DFT results

Crystal & Space group & System & Functional & Heat of formation [eV atom⁻¹] \\
\hline
Bi2SSeTe & R3m, no. 160 & nanosheet, 1L & PBE+D3(BJ) & -0.3 \\
Sc$_{2}$Ge$_{2}$Se$_{5}$ & P$\bar{3}$m1 & - & rev-vdW-DF2 & -1.0 \\